TPSS predicts that ordered Sn0.125Ge0.625Si0.25 in Cmm2 (biaxially strained by +4.5% in the (001) plane) has a DOS near EF (about ±0.2 eV) of 0.049 states/eV per atom, a strain energy Es of 32.26 meV per atom and a ⟨σ∥⟩ (tension positive) of 4.427 GPa.
PBEsol predicts that BaRh2GaAs in I4mm (biaxially strained by +1% in the (100) plane) has a DOS near EF (about ±0.2 eV) of 0.298 states/eV per atom, a strain energy Es of 1.479 meV per atom and a ⟨σ∥⟩ (tension positive) of 1.164 GPa.
HSE06 gives RhAl2 in Cmcm a DOS near EF (about ±0.2 eV) of 0.211 states/eV per atom.
MGGAC predicts that B19 VPt (+0.8% strain applied along the [010] axis) has a DOS near EF (about ±0.2 eV) of 1.026 states/eV per atom and a ⟨vF⟩ of 3.195 10⁵ m/s.
r2SCAN+rVV10 gives TaAgNiCu in I-4m2 (in the unit cell of TaRhNiCu) a DOS near EF (about ±0.2 eV) of 0.687 states/eV per atom, a ⟨vF⟩ of 2.478 10⁵ m/s, a near-EF spin polarization of -18.29 % and a maximum atom-resolved spin moment of 0.271 Bohr magnetons.
PBEsol gives TaTiCrRu in P4mm a DOS near EF (about ±0.2 eV) of 0.749 states/eV per atom, a ⟨vF⟩ of 3.681 10⁵ m/s, a near-EF spin polarization of 3.87 %, a modulus of rigidity (Hill average) of 94.54 GPa, a Young's modulus E in the Hill approximation of 249.3 GPa and a C11 of 394.8 GPa.
OFR2 predicts that Sc2SbO2 in I4/mmm has a DOS near EF (about ±0.2 eV) of 0.119 states/eV per atom.
PBEsol predicts that InB3AsSb3 in P3m1 has a DOS near EF (about ±0.2 eV) of 0.260 states/eV per atom, a C11 of 137.6 GPa, a C12 of 54.75 GPa, a C13 of 11.92 GPa, a C33 of 65.78 GPa and a C44 of -4.35 GPa.
rev-vdW-DF2 predicts that Lu2Pd2Si in Immm (remark: doubtful) has a DOS near EF (about ±0.2 eV) of 0.625 states/eV per atom.
WC+SOC gives Ag3ZnIn2 in P4/mmm a DOS near EF (about ±0.2 eV) of 0.285 states/eV per atom.
MS0 gives IrGe2 in Fm-3m a DOS near EF (about ±0.2 eV) of 0.398 states/eV per atom.
PBEsol gives Pt4SiP in R-3m (in the unit cell of Rh4SiP) a DOS near EF (about ±0.2 eV) of 0.736 states/eV per atom, a directionally averaged bare plasma frequency of 6.068 eV, a Drude ħω_p (ab-plane component) of 6.063 eV, a Drude ħω_p (c-axis component) of 6.078 eV, a direction-averaged resistivity scaling figure of merit (ρ0λ) of 7.664 10⁻¹⁶ Ω m² and a ρλ figure of merit for basal-plane transport of 7.617 10⁻¹⁶ Ω m².
r²SCAN predicts that NbIrLi in P-62m (remark: doubtful) has a DOS near EF (about ±0.2 eV) of 0.743 states/eV per atom.
BEEF-vdW gives Ag4AuSn in C2 (-2.4% strain applied along the [001] axis) a DOS near EF (about ±0.2 eV) of 0.298 states/eV per atom and a uniaxial stress (tension positive) of -1.539 GPa.
HSE06 gives Sc3Sb2Se in Immm (uniaxial [100] strain of -3.6%, laterally clamped) a DOS near EF (about ±0.2 eV) of 0.285 states/eV per atom, a strain energy Es of 13.44 meV per atom and a uniaxial stress (tension positive) of -5.278 GPa.
r²SCAN predicts that YNiSi2 in R-3m has a DOS near EF (about ±0.2 eV) of 0.296 states/eV per atom, a ⟨vF⟩ of 6.506 10⁵ m/s, a directionally averaged bare plasma frequency of 4.653 eV, a Drude ħω_p (ab-plane component) of 4.813 eV, a Drude ħω_p (c-axis component) of 4.316 eV and a direction-averaged resistivity scaling figure of merit (ρ0λ) of 15.72 10⁻¹⁶ Ω m².
HSE06 gives Sr2PtPd3 in R-3m (biaxially strained by -1.6% in the (10-10) plane) a DOS near EF (about ±0.2 eV) of 0.301 states/eV per atom, a strain energy Es of 5.335 meV per atom and a ⟨σ∥⟩ (tension positive) of -2.610 GPa.
r2SCAN+D3(BJ) gives 1T-TaSe2 in P-3m1 a DOS near EF (about ±0.2 eV) of 0.511 states/eV per atom and a ⟨vF⟩ of 5.283 10⁵ m/s.
optB88-vdW gives Hf2ZrCuN in P4/mmm a DOS near EF (about ±0.2 eV) of 0.477 states/eV per atom.
r²SCAN predicts that Ti2W3 in R-3m has a DOS near EF (about ±0.2 eV) of 1.066 states/eV per atom.
PBEsol predicts that LaScNi4In2 in P-6m2 (in the unit cell of LaYNi4In2) has a DOS near EF (about ±0.2 eV) of 0.692 states/eV per atom.
LDA predicts that TiMnRhPb in F-43m has a DOS near EF (about ±0.2 eV) of 0.396 states/eV per atom, a ⟨vF⟩ of 1.616 10⁵ m/s, a modulus of rigidity (Hill average) of 75.21 GPa, a Young's modulus E in the Hill approximation of 200.7 GPa, a C11 of 294.6 GPa and a C12 of 155.6 GPa.
PBEsol gives MgAg2Al2 in C2/m (biaxially strained by +1.2% in the (001) plane) a DOS near EF (about ±0.2 eV) of 0.248 states/eV per atom and a ⟨σ∥⟩ (tension positive) of 1.015 GPa.
LAK predicts that ScPdCoGa in F-43m (remark: not the ground state) has a DOS near EF (about ±0.2 eV) of 0.336 states/eV per atom, a ⟨vF⟩ of 5.691 10⁵ m/s, a near-EF spin polarization of 35.43 % and a maximum atom-resolved spin moment of 1.638 Bohr magnetons.
LDA gives RhAl3 in Cmcm a DOS near EF (about ±0.2 eV) of 0.262 states/eV per atom.
HSE06 gives La2ScCu in P4mm (remark: doubtful) a DOS near EF (about ±0.2 eV) of 0.967 states/eV per atom.
HSE12 predicts that C11b Cr2Al has a DOS near EF (about ±0.2 eV) of 0.377 states/eV per atom and a ⟨vF⟩ of 5.853 10⁵ m/s.
PBEsol gives PtCu3 in Cmmm a DOS near EF (about ±0.2 eV) of 0.356 states/eV per atom, a ⟨vF⟩ of 6.608 10⁵ m/s, a directionally averaged bare plasma frequency of 6.286 eV and a direction-averaged resistivity scaling figure of merit (ρ0λ) of 9.648 10⁻¹⁶ Ω m².
LAK gives Ga2AlPSb2 in P3m1 a DOS near EF (about ±0.2 eV) of 0.025 states/eV per atom.
PBEsol predicts that Ni2CuPb in I4/mmm has a DOS near EF (about ±0.2 eV) of 0.604 states/eV per atom, a ⟨vF⟩ of 4.890 10⁵ m/s, a modulus of rigidity (Hill average) of 38.84 GPa, a Young's modulus E in the Hill approximation of 107.5 GPa, a C11 of 198.2 GPa and a C12 of 118.0 GPa.
HSE06 gives IrCu2Al3 in P-3m1 a DOS near EF (about ±0.2 eV) of 0.212 states/eV per atom.
TPSS predicts that Ca2AgY in P4mm has a DOS near EF (about ±0.2 eV) of 1.150 states/eV per atom and a ⟨vF⟩ of 2.477 10⁵ m/s.